## hexagonal BaAg₂ (P6/mmm)
mBEEF results
remark: doubtful: it includes the strain energy of another functional's geometry
E_f: -0.38 eV/atom

## ilmenite MgTiO₃, (101̄1) facet, 12.5 Å film
HISS results
computed energy gap: 5.94 eV
experiment: bulk MgTiO3 (R-3): band gap 3.7 eV (298 K)

## Co4Ni3Ag (P2/m), neutral Ni-on-Ag antisite, 32-atom cell
r²SCAN results
near-Fermi-level density of states (DOS, window half-width ≈ 0.4 eV): 0.923 states/eV per atom
spin polarization near the Fermi level: -70.35 %
net spin magnetisation per cell: 39.47 μB
largest on-site spin moment: 2.050 μB

## tetragonal ThIrSi₃ (I4mm), (100) facet, 4.2 Å film
r²SCAN results
electron work function: 4.44 eV

## orthorhombic MgLaNO (Pca2₁), neutral copper interstitial, 32-atom cell
PBEsol results
computed largest energy gap near the Fermi level: 0.949 eV
computed E_gap (HOMO-LUMO): 0.000 eV

## monoclinic GaAl₂As₃ (Cm)
r²SCAN results
lattice constant a: 6.944 Å
lattice parameter b: 12.05 Å
lattice parameter c: 4.013 Å
ρ_calc: 4.224 g/cc
mean nearest-neighbour distance: 2.455 Å
average distance between Ga and its 4 nearest neighbours: 2.459 Å

## monoclinic MnAgIn₂Se₃S (Cm)
PBEsol+DMFT results
computed energy gap: 0.00 eV

## CaRuB (P4/nmm)
PET-OMat-S (machine-learned potential) results
stiffness matrix element C44: 26.81 GPa
ν_VRH: 0.131

## monoclinic Sr₅Ga₂ (C2/c)
PET-OMAD-S (machine-learned potential) results
mean atomic volume: 38.7 Å³ per atom

## WVS2Se2 (Pm), neutral S interstitial, 24-atom cell, from the pure elements
rVV10 results
ΔEf: 1.44 eV

## monoclinic Ag₄Te₃SeS₂ (Cm)
PET-OMat-S (machine-learned potential) results
mean atomic volume: 26.9 Å³ per atom

## monoclinic HfVS₂Se₂ (Pm), sheet, 1 layer
vdW-DF2 results
remark: doubtful: it includes the strain energy of another functional's geometry
E_f: -1.05 eV/atom

## tetragonal Bi₂CuO₄ (I4/mmm)
r²SCAN results
computed energy gap: 0.00 eV
experiment: Bi2CuO4 (phase not stated): band gap 1.5 eV (photocathode material)

## Pt3Cu (R-3m), (10-10) surface, 5.5 Å film
PBEsol results
surface energy: 2.18 J/m²

## triclinic Cd₄AtCl₇ (P1)
optPBE-vdW results
effective mass of electrons: 0.42 mₑ

## Ti₂AlC MAX phase (P6₃/mmc), ruthenium atom occupying an aluminum lattice site, 1 in 8
PBEsol results
lattice constant a: 3.020 Å
lattice parameter c: 13.60 Å
average of the 12 shortest interatomic distances from the doping site: 2.909 Å
change in cell volume per atom: -1.461 %

## cubic Nb₁₂Bi₃Sb (Fm3̄)
PET-MAD-S 1.6 (machine-learned potential) results
E_f: -0.12 eV/atom

## hexagonal Sr₂Pd₆CuAg₃ (P6̄m2)
MACE-MPA-0 (machine-learned potential) results
E_f: -0.35 eV/atom

## cubic NbRhSb (F4̄3m), (110) facet, 10.9 Å film
r²SCAN results
mean nearest-neighbour distance: 2.596 Å
vertical distance between the film's topmost and bottommost nuclei: 9.137 Å
shortest interatomic distance: 2.461 Å

## monoclinic Ta₂CS₂ (C2/m)
rVV10 results
computed energy gap: 0.00 eV

## Sc2O2ClBr (Pmm2), sheet, 3 layers
HISS results
computed energy gap: 5.38 eV

## Zr6RuIn (R-3), (10-10) surface, 7.0 Å film
HSE06 results
computed energy gap: 0.00 eV

## monoclinic SrBi₂O₄ (C2/m), selenium atom occupying a bismuth lattice site (site 2 of 2), 1 in 8
HSE06 results
remark: doubtful: a missing or small moment may come from starting with too little spin, or none
computed largest energy gap near the Fermi level: 3.045 eV
computed E_gap (HOMO-LUMO): 0.000 eV

## orthorhombic ScCu₂Si (Cmcm)
r2SCAN+rVV10 results
near-Fermi-level density of states (DOS, window half-width ≈ 0.4 eV): 0.410 states/eV per atom